| formula | space group | system | method | Seebeck coefficient at 300 K (doping 1e+21 per cm³) [μV/K] |
|---|---|---|---|---|
| Ca4Bi2O9 (calcium bismuth oxide) | No. 165 | electron carriers | r2SCAN with spin–orbit coupling | -14 |